Relaxed structures from a DFT study of the reaction Mo((CH3)3CN)2(N(CH3)2)2* → Mo((CH3)3CN)2(N(CH3)2)* + N(CH3)2* on Mo(321) precovered with 7.8 O per nm²

They can include metastable forms and reference structures, such as a clean host or a free molecule. Learned potentials proposed many of the starting structures, and made any amorphous part.

A slab (Mo99O13), relaxed in rev-vdW-DF2 with the first 45 atoms held:
112
Lattice="13.6343 0 0 -5.9991 12.2436 0 0 0 30" pbc="T T F"
Mo 0 0 6
Mo 2.363 1.36 6
Mo 4.727 2.721 6
Mo 7.09 4.081 6
Mo 9.453 5.442 6
Mo -1.818 6.802 6
Mo 0.545 8.162 6
Mo 2.909 9.523 6
Mo 5.272 10.883 6
Mo 9.271 0.291 6.841
Mo 11.635 1.652 6.841
Mo 0.364 3.012 6.841
Mo 2.727 4.373 6.841
Mo 5.09 5.733 6.841
Mo 7.453 7.093 6.841
Mo -3.818 8.454 6.841
Mo -1.454 9.814 6.841
Mo 0.909 11.175 6.841
Mo 4.908 0.583 7.683
Mo 7.272 1.943 7.683
Mo 9.635 3.304 7.683
Mo -1.636 4.664 7.683
Mo 0.727 6.025 7.683
Mo 3.09 7.385 7.683
Mo 5.454 8.745 7.683
Mo 7.817 10.106 7.683
Mo -3.454 11.466 7.683
Mo 0.545 0.875 8.525
Mo 2.909 2.235 8.525
Mo 5.272 3.595 8.525
Mo 7.635 4.956 8.525
Mo 9.998 6.316 8.525
Mo -1.272 7.677 8.525
Mo 1.091 9.037 8.525
Mo 3.454 10.397 8.525
Mo 5.817 11.758 8.525
Mo 9.817 1.166 9.366
Mo 12.18 2.526 9.366
Mo 0.909 3.887 9.366
Mo 3.272 5.247 9.366
Mo 5.636 6.608 9.366
Mo 7.999 7.968 9.366
Mo -3.272 9.328 9.366
Mo -0.909 10.689 9.366
Mo 1.454 12.049 9.366
Mo 3.111 0.128 10.196
Mo 5.45 1.478 10.233
Mo 7.815 2.833 10.199
Mo 10.169 4.19 10.229
Mo -1.074 5.542 10.22
Mo 1.268 6.908 10.216
Mo 3.635 8.252 10.206
Mo 6.007 9.626 10.19
Mo -5.259 10.993 10.207
Mo 1.107 1.765 11.025
Mo -0.693 8.563 11.038
Mo 12.369 0.402 11.093
Mo 3.463 3.156 11.073
Mo 5.807 4.507 11.069
Mo 8.193 5.855 11.064
Mo -3.062 7.206 11.065
Mo 1.663 9.929 11.089
Mo 4.011 11.284 11.076
Mo 7.991 0.664 11.908
Mo 10.324 2.032 11.899
Mo -0.933 3.375 11.932
Mo 1.439 4.743 11.898
Mo 6.176 7.495 11.929
Mo 8.545 8.857 11.92
Mo -2.709 10.228 11.896
Mo -0.355 11.592 11.904
Mo 3.772 6.163 11.95
Mo 6.062 2.43 12.693
Mo 10.805 5.071 12.706
Mo 4.238 9.177 12.73
Mo 6.607 10.492 12.735
Mo -4.626 11.919 12.669
Mo 3.578 1.06 12.795
Mo 8.331 3.728 12.772
Mo -0.516 6.383 12.822
Mo 1.783 7.769 12.803
Mo 12.869 1.174 13.532
Mo 1.554 2.627 13.497
Mo -2.507 8.079 13.48
Mo -0.307 9.406 13.498
Mo 6.291 5.469 13.566
Mo 8.721 6.716 13.608
Mo 2.028 10.63 13.619
Mo 3.987 3.982 13.656
Mo 4.342 12.075 13.661
Mo 6.04 0.222 14.225
O 9.518 4.611 14.234
Mo -2.192 10.995 14.227
O 7.753 11.507 14.22
Mo 8.363 1.331 14.278
O 4.793 2.107 14.296
O 2.938 8.793 14.281
O 5.284 10.157 14.251
Mo 10.594 2.735 14.386
Mo 4.082 6.983 14.417
Mo -4.686 9.707 14.365
Mo -0.655 4.128 14.467
Mo 1.813 5.476 14.487
Mo 6.484 8.338 14.523
O -3.851 7.958 14.937
O 11.448 0.978 14.955
O 4.915 5.233 15.006
O 7.267 6.554 14.998
O 1.143 3.741 15.157
O 11.667 3.827 15.699
O 2.645 6.523 15.738
O 7.566 9.267 15.724
